Simulation summary

4H-carborundum [#186], Ti interstitial defect by DD-RSH-CAM → nearest-neighbor Ti-C distance (charge state +4) 1.96 Å, nearest-neighbor Ti-C distance (charge state +3) 1.97 Å, nearest-neighbor Ti-C distance (charge state +2) 2.09 Å, nearest-neighbor Ti-C distance (charge state +1) 2.12 Å, nearest-neighbor Ti-C distance (charge state 0) 2.13 Å, nearest-neighbor Ti-C distance (charge state -1) 2.15 Å